DFT results

CdHfBi2 (R-3m) / PET-OMat-S (machine-learned potential) / ΔEf 0.02 eV per atom
WRh3 (P6_3/mmc), biaxially strained by -2% in the (0001) plane / PBE (remark: doubtful) / strain energy 21.23 meV atom⁻¹
ordered Ga0.5Al0.5Bi (P3m1) / PBEsol / unit-cell parameter a 4.472 angstrom / cell parameter along the c axis 7.362 angstrom / density ρ 6.702 g/cm^3 / average nearest-neighbor distance 2.742 angstrom / shortest Ga–neighbor distance in the first coordination shell 2.742 angstrom / distance from gallium to the furthest atom in its first coordination sphere 2.747 angstrom
AuAlO2 (R-3m) / SevenNet-0 (machine-learned potential) (remark: without LO-TO splitting) / maximum zone-center phonon frequency (no LO-TO splitting) 659 cm^-1
Mo2RhPt (Pmm2), biaxially strained by +1.6% in the (100) plane, cell otherwise fixed / r2SCAN / calculated Eg 0.00 eV
zinc telluride (ZnTe) (P6_422) / PBEsol / Voigt–Reuss–Hill shear modulus 29.06 GPa / polycrystalline Young's modulus (Hill) 74.33 GPa / polycrystalline Poisson's ratio ν (Hill average) 0.279 / speed of sound (longitudinal, polycrystalline) 3.856 km/s / shear sound speed (polycrystalline) 2.136 km/s / Debye temperature from elastic constants 241.8 K; vs experiment: ZnTe (F-43m): shear modulus 23 GPa (polycrystal, 298 K), Young's modulus 61.1 GPa, Poisson's ratio 0.31, longitudinal speed of sound 3.8 km/s (298 K); ZnTe (zincblende, F-43m): Debye temperature 223 K (from elastic constants, low-temperature limit)
TiBr4 (C2/c), +2.4% biaxial strain in the (001) plane / r2SCAN+D3(BJ) / strain energy 1.680 meV atom⁻¹ / average in-plane stress (tensile positive) 0.474 GPa
dimercury difluoride (HgF) (I4/mmm) / PBEsol+D3(BJ) / calculated direct gap Eg,dir 2.377 eV
LiPd2Sn (Fm-3m) / rev-vdW-DF2 / c44 56.79 GPa / polycrystalline Poisson's ratio ν (Hill average) 0.406
AsFeNi2O6 (R3) / PBE / mean atomic volume 9.8 Å³/atom
BAlAsSb (R3m) / PBE / electronic density of states near the Fermi level (within about 0.2 eV) 0.200 states/eV per atom / mean Fermi velocity ⟨vF⟩ 4.030 10⁵ m/s
RbKO (P4/nmm) / LDA (VWN) / calculated direct gap Eg,dir 1.429 eV
Mg2TiGeO6 (R3), biaxially strained by +0.5% in the (0001) plane / PBEsol / out-of-plane strain normal to (0001) -0.330 %
CrPbSTe (R3m) / MACE-MPA-0 (machine-learned potential) (remark: not the ground state; doubtful: it relaxed to a cell whose proportions differ from the given one's by over 8%) / compression modulus 42 GPa
Na6PBi (R-3m), +3.6% biaxial strain in the (0001) plane, other dimensions held / PBE+D3(BJ) / calculated Eg 0.00 eV
SrSnPb2 (P4/mmm), under 1.5 GPa pressure / LDA (remark: doubtful) / electronic density of states near the Fermi level (within about 0.2 eV) 0.376 states/eV per atom / mean Fermi velocity ⟨vF⟩ 4.714 10⁵ m/s